Simulation summary

Within DFT-PBEsol, LaPtAs (P63/mmc) is found to have a lowest Γ-point phonon frequency excluding acoustic modes (imaginary reported as negative) of -38.44 cm⁻¹.

Zn$_{2}$LaP$_{2}$ (I4/mmm) was studied in PET-OMat-S (machine-learned potential) (remark: without LO-TO splitting), where its maximum zone-center phonon frequency (no LO-TO splitting) equals 259 cm⁻¹.

ordered In$_{0.25}$Ga$_{0.5}$Al$_{0.25}$Sb (P$\bar{4}$2m) (-1% (001) biaxial strain) was studied in optB88-vdW, where its lowest Γ-point phonon frequency excluding acoustic modes (imaginary reported as negative) equals 36.04 cm⁻¹.

In2Ga4PAs5 (Pmm2) (-1.2% uniaxial strain along [001]) was studied in DFT-HSE06, where its volume equals 24 A^3/atom.